{"compound": "(C2H7ON4)(C2N3)", "space_group": "C2/c, No. 15", "method": "r2SCAN+rVV10", "B_0 [GPa]": 22}
{"compound": "Ba2LaAg5S6", "space_group": "C2/m", "method": "r2SCAN", "B_0 [GPa]": 55}
{"compound": "Zr2N", "space_group": "P42/mnm", "method": "r2SCAN", "B_0 [GPa]": 184}
{"compound": "LaY2Ge4", "space_group": "Immm, No. 71", "method": "r2SCAN", "B_0 [GPa]": 76}
{"compound": "Cu2ZnSiTe2S2", "space_group": "C2, No. 5", "method": "r2SCAN+rVV10", "B_0 [GPa]": 73}
{"compound": "K3Hg4F12", "space_group": "Im-3", "method": "r2SCAN+rVV10", "B_0 [GPa]": 61}
{"compound": "Ag11V6O26", "space_group": "P-1", "method": "r2SCAN+U", "B_0 [GPa]": 64}
{"compound": "Sr2Y3Te6", "space_group": "C2/m, No. 12", "method": "r2SCAN+rVV10", "B_0 [GPa]": 42}
{"compound": "MoFe2 Laves phase", "method": "r2SCAN", "B_0 [GPa]": 201}
{"compound": "TiS", "space_group": "P-6m2", "method": "r2SCAN", "B_0 [GPa]": 149}
{"compound": "Zr3Ni6Al2", "space_group": "Im-3m, No. 229", "method": "r2SCAN", "B_0 [GPa]": 158}
{"compound": "Zr2Co2Ga", "space_group": "Immm, No. 71", "method": "r2SCAN", "B_0 [GPa]": 142}
{"compound": "Y2Pd5Au5", "space_group": "C2/m, No. 12", "method": "r2SCAN", "B_0 [GPa]": 139}
{"compound": "O3-NaCoO2", "space_group": "R-3m, No. 166", "method": "r2SCAN+U", "B_0 [GPa]": 159}
{"compound": "MnHfCl6", "space_group": "P-31c, No. 163", "method": "r2SCAN+U+rVV10", "B_0 [GPa]": 17}
{"compound": "Sr2Ag5Cd5", "space_group": "Cmmm, No. 65", "method": "r2SCAN", "B_0 [GPa]": 59}
{"compound": "K5BiO5", "space_group": "C2, No. 5", "method": "r2SCAN", "B_0 [GPa]": 32}
{"compound": "LaAuAl3", "space_group": "I4mm, No. 107", "method": "r2SCAN", "B_0 [GPa]": 92}
{"compound": "Hf2C", "space_group": "R-3m, No. 166", "method": "r2SCAN", "B_0 [GPa]": 141}
{"compound": "Cu2ZnSiSe2S2", "space_group": "C2, No. 5", "method": "r2SCAN+rVV10", "B_0 [GPa]": 82}
{"compound": "UTiNb2O10", "space_group": "Fddd, No. 70", "method": "r2SCAN", "B_0 [GPa]": 112}
{"compound": "Dy6NpO12", "space_group": "R-3, No. 148", "method": "r2SCAN", "B_0 [GPa]": 154}
{"compound": "Ca2MnTiO6", "space_group": "P2_1/c, No. 14", "method": "r2SCAN+U", "B_0 [GPa]": 191}
{"compound": "NiRh6Ga5", "space_group": "Immm, No. 71", "method": "r2SCAN", "B_0 [GPa]": 214}
{"compound": "ThRe2Al10", "space_group": "Cmcm", "method": "r2SCAN", "B_0 [GPa]": 128}
{"compound": "ordered CdSe0.2S0.8", "space_group": "R3m, No. 160", "method": "r2SCAN+rVV10", "B_0 [GPa]": 61}
{"compound": "K2SnO3", "space_group": "Pnma, No. 62", "method": "r2SCAN", "B_0 [GPa]": 52}
{"compound": "LiNbO3-type FeInO3", "space_group": "R3c", "method": "r2SCAN", "B_0 [GPa]": 181}
{"compound": "Fe13Ge2", "space_group": "P-1, No. 2", "method": "r2SCAN", "B_0 [GPa]": 160}
{"compound": "Gd4Mo4O11", "space_group": "Pbam, No. 55", "method": "r2SCAN", "B_0 [GPa]": 174}
{"compound": "BaMnV2O8", "space_group": "C2/c, No. 15", "method": "r2SCAN+U", "B_0 [GPa]": 61}
{"compound": "Sc4In2O9", "space_group": "P-3c1, No. 165", "method": "r2SCAN+rVV10", "B_0 [GPa]": 189}